Calculated properties

compound; symmetry; method; remark; result
InAu4MgY2; P4/mmm; r2SCAN; -; "average net Bader charge per Y atom 1.78 e; average net Bader charge per Mg atom 1.57 e; average net Bader charge per Au atom -1.37 e; average net Bader charge per In atom 0.36 e"
InAuCuPd; F-43m; r2SCAN; -; N(EF) with SOC 0.32 per eV per atom
Sn4Ni; P4/mmm; r2SCAN; -; enthalpy of formation 0.00 eV atom⁻¹
Sn2Rh; I4/mcm; r2SCAN; metallic, and in good metals electrons carry most of the heat; "κel at 300 K from the Wiedemann–Franz relation 39 W/(m·K); ratio of bulk modulus to shear modulus 2.24; longitudinal elastic wave velocity (vl) 4.53 km/s; transverse acoustic velocity 2.39 km/s; average sound speed v_avg 2.68 km/s; Debye temperature 295 K; amorphous limit of the lattice thermal conductivity 0.71 W/(m·K)"